Calculated properties

- Ta3VMn4Co8 in Pm-3m: PBEsol mixing enthalpy with respect to Fm-3m TaMnCo2 and Fm-3m VMnCo2 2.248 meV atom⁻¹, Poisson's ratio from the Hill-averaged bulk and shear moduli 0.317, longitudinal sound speed in the polycrystalline material 5.612 km s⁻¹, polycrystalline transverse sound velocity 2.906 km s⁻¹, Debye temperature derived from elastic moduli 419.0 K